| Formula | Case | Theory | Remark | Stable charge with the Fermi level at the VBM of monolayer MoS2 [e] | Stable charge with the Fermi level at the CBM of monolayer MoS2 [e] |
|---|---|---|---|---|---|
| O vacancy with 2 N in place of 2 O beside it near the interface of amorphous HfO2 on monolayer MoS2 | a-HfO₂ side of interface 1, d = 1.1 Å | HISS | one site in one model; shallow levels aren't counted; involves a charge at which two N have bonded as N2 or its anion; the defect moves or rebonds away from this site; includes a wider rearrangement of the stack | 6 | 0.00 |
| an S vacancy with added N near the interface of amorphous Al2O3 on monolayer MoS2 | 1.5 Å into the monolayer MoS2 from interface 1 | r2SCAN+rVV10 | one site in one model; shallow levels aren't counted | 1 | -1 |